First-principles data

r²SCAN+D3(BJ) gives an ultrathin sheet of InSbTe3 [No. 62] (layer count 4) an electron effective mass of 0.31 mₑ.